Simulation summary

TiBi2O5 in Cmc21, No. 36, temperature: 300 | Boltzmann equation in PET-MAD, on a structure that the potential relaxed and DFT didn't | orientationally averaged κ_ph at T = 300 K from the BTE with MLIP force constants: 1.27 W/m-K | highest principal lattice thermal conductivity at 300 K from the Peierls–Boltzmann equation with a machine-learned force field: 1.58 W/m-K | smallest eigenvalue of κ_lat (ML potential, phonon BTE, T = 300 K): 1.01 W/m-K | κ_L,max/κ_L,min at 300 K (MLIP, BTE): 1.56 | isotopically pure mean κ_L at 300 K (MLIP, BTE): 1.28 W/m-K | average phonon linewidth-to-frequency ratio at 300 K from the Boltzmann transport equation with a machine-learned interatomic potential: 6.6 %
CdNa2GeO4 in Pmn21, No. 31, temperature: 300 | Boltzmann equation in PET-MAD, on a structure that the potential relaxed and DFT didn't | orientationally averaged κ_ph at T = 300 K from the BTE with MLIP force constants: 4.89 W/m-K | highest principal lattice thermal conductivity at 300 K from the Peierls–Boltzmann equation with a machine-learned force field: 5.86 W/m-K | smallest eigenvalue of κ_lat (ML potential, phonon BTE, T = 300 K): 3.45 W/m-K | κ_L,max/κ_L,min at 300 K (MLIP, BTE): 1.70 | isotopically pure mean κ_L at 300 K (MLIP, BTE): 4.94 W/m-K | average phonon linewidth-to-frequency ratio at 300 K from the Boltzmann transport equation with a machine-learned interatomic potential: 2.4 %
NaCu3TiSe4 in P-43m, temperature: 300 | Boltzmann equation in PET-MAD, on a structure that the potential relaxed and DFT didn't | orientationally averaged κ_ph at T = 300 K from the BTE with MLIP force constants: 1.74 W/m-K | highest principal lattice thermal conductivity at 300 K from the Peierls–Boltzmann equation with a machine-learned force field: 1.74 W/m-K | smallest eigenvalue of κ_lat (ML potential, phonon BTE, T = 300 K): 1.74 W/m-K | κ_L,max/κ_L,min at 300 K (MLIP, BTE): 1.00 | isotopically pure mean κ_L at 300 K (MLIP, BTE): 1.76 W/m-K | average phonon linewidth-to-frequency ratio at 300 K from the Boltzmann transport equation with a machine-learned interatomic potential: 3.5 %
PtZnF6 in R-3, No. 148, temperature: 300 | Boltzmann equation in PET-MAD, on a structure that the potential relaxed and DFT didn't | orientationally averaged κ_ph at T = 300 K from the BTE with MLIP force constants: 5.83 W/m-K | highest principal lattice thermal conductivity at 300 K from the Peierls–Boltzmann equation with a machine-learned force field: 7.04 W/m-K | smallest eigenvalue of κ_lat (ML potential, phonon BTE, T = 300 K): 5.22 W/m-K | κ_L,max/κ_L,min at 300 K (MLIP, BTE): 1.35 | isotopically pure mean κ_L at 300 K (MLIP, BTE): 5.84 W/m-K | average phonon linewidth-to-frequency ratio at 300 K from the Boltzmann transport equation with a machine-learned interatomic potential: 3.1 %